Calculated properties

BaO (space group P63/mmc); a learned potential, on slabs that it relaxed and DFT didn't; mean surface energy of the equilibrium shape, from slabs that a learned potential relaxed and DFT didn't: 0.52 J/m²; share of the equilibrium shape on its main form of face, from slabs that a learned potential relaxed and DFT didn't: 40 %; flatness of the equilibrium shape, from slabs that a learned potential relaxed and DFT didn't: 1.16; elongation of the equilibrium shape, from slabs that a learned potential relaxed and DFT didn't: 1; sphericity of the equilibrium shape, from slabs that a learned potential relaxed and DFT didn't: 0.86
TbCu2In (space group Fm-3m), face: (1 0 0); a learned potential, on slabs that it relaxed and DFT didn't; mean surface energy of the equilibrium shape, from slabs that a learned potential relaxed and DFT didn't: 1.56 J/m²; share of the equilibrium shape on its main form of face, from slabs that a learned potential relaxed and DFT didn't: 31 %; flatness of the equilibrium shape, from slabs that a learned potential relaxed and DFT didn't: 1; elongation of the equilibrium shape, from slabs that a learned potential relaxed and DFT didn't: 1; sphericity of the equilibrium shape, from slabs that a learned potential relaxed and DFT didn't: 0.98; share of the equilibrium shape on {100}, from slabs that a learned potential relaxed and DFT didn't: 15 %
Sr2Bi2O7 (space group Fd-3m); a learned potential, on slabs that it relaxed and DFT didn't; mean surface energy of the equilibrium shape, from slabs that a learned potential relaxed and DFT didn't: 1.12 J/m²; share of the equilibrium shape on its main form of face, from slabs that a learned potential relaxed and DFT didn't: 44 %; flatness of the equilibrium shape, from slabs that a learned potential relaxed and DFT didn't: 1; elongation of the equilibrium shape, from slabs that a learned potential relaxed and DFT didn't: 1; sphericity of the equilibrium shape, from slabs that a learned potential relaxed and DFT didn't: 0.98
Fe8B2Sb (space group P422); a learned potential, on slabs that it relaxed and DFT didn't; mean surface energy of the equilibrium shape, from slabs that a learned potential relaxed and DFT didn't: 1.92 J/m²; share of the equilibrium shape on its main form of face, from slabs that a learned potential relaxed and DFT didn't: 40 %; flatness of the equilibrium shape, from slabs that a learned potential relaxed and DFT didn't: 1; elongation of the equilibrium shape, from slabs that a learned potential relaxed and DFT didn't: 1.01; sphericity of the equilibrium shape, from slabs that a learned potential relaxed and DFT didn't: 0.96